Simulation summary

PBEsol run on KLiAg3NBr2 (space group R3m) (remark: doubtful: the cell and its end members may not have kept one structure) finished: formation energy referenced to the R-3m phases of KLi4NBr2 and KAg4NBr2 = 1.663 meV atom⁻¹
PET-OMat-S (machine-learned potential) run on rhombohedral KLi2Ag2NBr2 (space group R-3m, rhombohedral) (remark: doubtful: the cell and its end members may not have kept one structure) finished: formation energy referenced to the R-3m phases of KLi4NBr2 and KAg4NBr2 = 33.3 meV atom⁻¹